DFT results

At the LAK on r2SCAN geometries level, InAs (space group F-43m) doped with N to 1.1×10²¹ cm⁻³ (6.25% substitution of As) (periodic array of neutral dopants, at the undoped r2SCAN+rVV10 lattice, no spin-orbit coupling) (remark: the same calculation in HSE06 missed its lab check) shows a calculated Δ(E<sub>C</sub> − E<sub>V</sub>) on doping for the host-like band edges of -0.507 eV.
At the LAK on r2SCAN geometries level, the F-43m AlAs host with carbon incorporated at 3.12% of the arsenic lattice positions (6.8×10²⁰ cm⁻³) (periodic array of neutral dopants, at the undoped r2SCAN lattice, no spin-orbit coupling) (remark: the same calculation in HSE06 missed its lab check) shows a calculated Δ(E<sub>C</sub> − E<sub>V</sub>) on doping for the host-like band edges of -0.031 eV.
At the TASK on r2SCAN geometries level, cubic In<sub>2</sub>O<sub>3</sub> (Ia-3) doped with 1.9×10²¹ cm⁻³ S (4.17% of the O sites) (periodic array of neutral dopants, at the undoped r2SCAN lattice, no spin-orbit coupling) (remark: the same calculation in HSE06 missed its lab check; other states lie between the host-like edges) shows a calculated Δ(E<sub>C</sub> − E<sub>V</sub>) on doping for the host-like band edges of 0.150 eV.
According to r2SCAN on r2SCAN+rVV10 geometries, substitutionally Br-doped HfS<sub>2</sub> (P-3m1, 5.56% of S sites, 1.7×10²¹ cm⁻³) (bulk layered crystal, periodic array of neutral dopants, at the undoped r2SCAN+rVV10 lattice, no spin-orbit coupling) (remark: the same calculation in HSE06 missed its lab check) has a calculated Δ(E<sub>C</sub> − E<sub>V</sub>) on doping for the host-like band edges of 0.102 eV.
At the LAK on r2SCAN geometries level, In2O3 (Ia-3) with Mn on 3.12% of the In sites (9.5×10²⁰ cm⁻³) (periodic array of neutral dopants, site beside 6 O, at the undoped r2SCAN lattice, site symmetry 2, no spin-orbit coupling) (remark: not checked against measurements; another form is close in energy, and other methods may prefer it; other states lie between the host-like edges) shows a calculated Δ(E<sub>C</sub> − E<sub>V</sub>) on doping for the host-like band edges of 0.059 eV.
At the LAK on r2SCAN geometries level, the F-43m SiGe host with beryllium incorporated at 3.12% of the silicon lattice positions (7.3×10²⁰ cm⁻³) (ordered alloy, periodic array of neutral dopants, at the undoped r2SCAN lattice, no spin-orbit coupling) (remark: the same calculation in HSE06 missed its lab check) shows a calculated Δ(E<sub>C</sub> − E<sub>V</sub>) on doping for the host-like band edges of -0.097 eV.
At the HSE06 on r2SCAN geometries level, InAlP<sub>2</sub> in the P-4m2 structure with 6.25% substitution of In by Cd (6.8×10²⁰ cm⁻³) (ordered alloy, periodic array of neutral dopants, at the undoped r2SCAN lattice, no spin-orbit coupling) (remark: this method missed its lab check) shows a calculated Δ(E<sub>C</sub> − E<sub>V</sub>) on doping for the host-like band edges of -0.067 eV.
According to DFT-r2SCAN, Ga-site-doped InGaZnO<sub>4</sub> (R3m, Sc/(Sc + Ga) = 6.25 at.%, N_Sc = 7.7×10²⁰ cm⁻³) (crystal with Ga and Zn in separate layers, periodic array of neutral dopants, at the undoped r2SCAN lattice, no spin-orbit coupling) (remark: the same calculation in HSE06 missed its lab check) has a calculated Δ(E<sub>C</sub> − E<sub>V</sub>) on doping for the host-like band edges of 0.077 eV.
At the r2SCAN on r2SCAN+rVV10 geometries level, F-doped 2H-MoTe<sub>2</sub> (P63/mmc) with 1% of Te sites substituted (2.6×10²⁰ cm⁻³) (bulk layered crystal, periodic array of neutral dopants, at the undoped r2SCAN+rVV10 lattice, site symmetry m, no spin-orbit coupling) (remark: not checked against measurements; another form is close in energy, and other methods may prefer it; other states lie between the host-like edges) shows a calculated Δ(E<sub>C</sub> − E<sub>V</sub>) on doping for the host-like band edges of 0.004 eV.
At the TASK on r2SCAN geometries level, Ge (Fd-3m) doped with 0.781 at.% substitutional Se (3.4×10²⁰ cm⁻³) (periodic array of neutral dopants, at the undoped r2SCAN lattice, no spin-orbit coupling, conduction band edge taken at L) (remark: not checked against measurements; the band edge that is followed isn't the host's outermost in this method; its carriers are neither clearly free nor bound) shows a calculated Δ(E<sub>C</sub> − E<sub>V</sub>) on doping for the host-like band edges of -0.031 eV.
At the TASK on r2SCAN geometries level, the F-43m InP host with arsenic incorporated at 3.12% of the phosphorus lattice positions (6.1×10²⁰ cm⁻³) (periodic array of neutral dopants, at the undoped r2SCAN+rVV10 lattice, no spin-orbit coupling) (remark: the same calculation in HSE06 missed its lab check) shows a calculated Δ(E<sub>C</sub> − E<sub>V</sub>) on doping for the host-like band edges of -0.020 eV.
According to LAK on r2SCAN geometries, the P6₃mc phase of GaN with 1.39% of its gallium atoms replaced by yttrium (6.1×10²⁰ cm⁻³) (periodic array of neutral dopants, at the undoped r2SCAN lattice, no spin-orbit coupling) (remark: the same calculation in HSE06 missed its lab check) has a calculated Δ(E<sub>C</sub> − E<sub>V</sub>) on doping for the host-like band edges of 0.046 eV.
According to DFT-r2SCAN, Ge-doped cubic BN (F-43m) with 6.25% of the B sites substituted (5.3×10²¹ cm⁻³) (periodic array of neutral dopants, at the undoped r2SCAN lattice, no spin-orbit coupling) (remark: the same calculation in HSE06 missed its lab check) has a calculated Δ(E<sub>C</sub> − E<sub>V</sub>) on doping for the host-like band edges of -0.280 eV.
At the TASK on r2SCAN geometries level, Cl-doped cubic SrTiO<sub>3</sub> (Pm-3m) with 4.17% of the O sites substituted (2.1×10²¹ cm⁻³) (periodic array of neutral dopants, at the undoped r2SCAN lattice, no spin-orbit coupling) (remark: the same calculation in HSE06 missed its lab check; forms that distort the whole host were lower) shows a calculated Δ(E<sub>C</sub> − E<sub>V</sub>) on doping for the host-like band edges of 0.135 eV.